| Compound | System | Theory | Remark | Result |
|---|---|---|---|---|
| aqueous-phase [In(C2H3N3)(H2O)5]3+ | octahedral, singlet, ligand bound by 1 ring N, protonated at ring N; ligand, in any protonation state: 1,2,4-triazole | B3LYP-D4/C-PCM with no outer waters | - | highest harmonic frequency 3791 cm⁻¹ |
| ScCp3 adsorbed on hydroxylated α-Al2O3(0001), with 15.3 bridging OH per nm² | molecular adsorbate, areal density 0.73 nm⁻² | r2SCAN+rVV10 | - | q_ads (Bader, net) 0.00 e; adsorption-induced change in vacuum level, ΔE_vac -0.01 eV |
| bare TiN(100) slab | reaction aniline → C6H6N* + H* (by C-H scission, on the surface's metal atoms), lateral cell area: 1.16 nm² | rev-vdW-DF2//r2SCAN+rVV10 | r2SCAN+rVV10 missed its lab check on barriers | activation barrier from the adsorbed state 1.59 eV; apparent activation energy relative to the separated reactants 0.42 eV |
| rutile O2Sn | indium atom occupying a tin lattice site adjacent to a niobium atom occupying a tin lattice site, charge 0, atom: Nb with 6 O at 1.91 to 2.05 Å, part of the defect | HSE06 ΔSCF on r2SCAN geometries | such values missed their lab check, which had only other elements | Nb 3d BE shift referenced to the niobium-on-tin defect with charge +1 -0.62 eV |
| surface reaction Al(CH3)3* + TiI4* → Al(CH3)3I* + TiI3* on the Al-terminated γ-TiAl(110) surface | - | r2SCAN+rVV10//rev-vdW-DF2 | the same calculation in rev-vdW-DF2 missed its lab check; the energy of spin polarization is rev-vdW-DF2's; an adsorbed state has a lower form, perhaps behind a barrier; the saddle is only one stage's, and another may be higher; DFT didn't follow the whole path; the slab's lower magnetic state isn't used; the top lies below the separated reactants or products | activation energy Ea (reference: reactants adsorbed separately) -0.61 eV |
| amorphous indium gallium zinc oxide with an atomic ratio of In:Ga:Zn = 4:1:1 | O atom (of a hydroxyl; neighbours Ga at 2.00 Å (which has 6 O), In at 2.18 Å (6 O), In at 2.51 Å (6 O); H at 0.993 Å; 0.99 Å from the defect) at interstitial H (charge +1; as a hydroxyl; nearest metals Ga at 2.4 Å, In at 2.6 Å, In at 2.6 Å, In at 2.9 Å and Ga at 3.2 Å) | r2SCAN with a full core hole | such values missed their lab check; a learned potential made the glass | O K-edge onset energy relative to that of the same atom in the defect-free cell 2.17 eV; O K-edge NEXAFS centroid shift referenced to the same atom without the defect 1.31 eV |
| single Hf atom on freestanding 1H-MoS2 monolayer with two adjacent S column vacancies (four S atoms missing) | - | HSE06+rVV10 on r2SCAN+rVV10 geometries | not checked against measurements; a trap on the path costs more to leave; leaving the opening costs more | trans-sheet penetration energy barrier measured from the as-landed position 2.08 eV |
| cyclic adsorbate cyclo[C(CHCH3)CHCHCHCH] on a Ru(0001) slab | - | optB88-vdW//rev-vdW-DF2 | the same calculation in rev-vdW-DF2 missed its lab check on binding energies | Gibbs adsorption energy within the harmonic approximation at 200 °C and 10 Pa -2.14 eV; Gibbs adsorption energy within the harmonic approximation at 300 °C and 10 Pa -1.84 eV; Gibbs adsorption energy within the harmonic approximation at 400 °C and 10 Pa -1.55 eV |
| isolated neutral Na–Y atom pair | for the lowest-energy unrestricted determinant found | scalar-relativistic r2SCAN | - | net unpaired electron count at an internuclear distance of 0.5 Å 0.00; net unpaired electron count at an internuclear distance of 0.6 Å 2; net unpaired electron count at an internuclear distance of 0.7 Å 2; net unpaired electron count at an internuclear distance of 0.8 Å 2; net unpaired electron count at an internuclear distance of 0.9 Å 2; net unpaired electron count at an internuclear distance of 1.4 Å 2 |
| [Ag(NH2OH)(H2O)3]⁺(aq) + NH2OH(aq) ⇌ [Ag(NH2OH)2(H2O)]⁺(aq) + 2 H2O | ligand, in any protonation state: hydroxylamine | LC-ωPBE-D3(BJ)/SMD//B3LYP-D4 with no outer waters | the same calculation in ωB97M-V/SMD missed its lab check; the method's mean absolute error on like measurements is 8.8 log units | log10 of the association constant at 25 °C 4.5 |
| Sc-doped, O-deficient tetragonal ZrO2 (P42/nmc) with Sc on 6.25% of cation sites and compensating vacancies on 1.56% of O sites | epitaxial constraint: polar phase (001), biaxial strain 0%, orientation of lowest energy for this phase, 1 SQS, Zr30Sc2O63 | DFT-r2SCAN | the same calculation in r2SCAN+rVV10 missed its lab check | energy above the polar Pca2_1 film 22.1 meV per formula unit |
| bare Mo(110) | butylamine adsorbed, 1.12 nm² cell | transition-state theory on rev-vdW-DF2//r2SCAN+rVV10 | this method missed its lab check on desorption | molecular desorption activation energy from the local Arrhenius slope at 250 °C 1.43 eV; log10 of the rate constant for non-dissociative desorption in s⁻¹ at 150 °C 0.8; log10 of the rate constant for non-dissociative desorption in s⁻¹ at 250 °C 4.1; log10 of the rate constant for non-dissociative desorption in s⁻¹ at 350 °C 6.3; log10 of the rate constant for non-dissociative desorption in s⁻¹ at 450 °C 7.9 |